| crystal | case | functional | ground-state partial charge on aluminum from Bader analysis [e] | change in Al Bader charge relative to the perfect crystal [e] |
|---|---|---|---|---|
| wurtzite aluminum nitride | Be-vacancy pair (BeAl–VN), charge +2, atom: Al with 4 N at 1.82 to 2.22 Å, 2.6 Å from the defect | r²SCAN | 2.37 | -0.03 |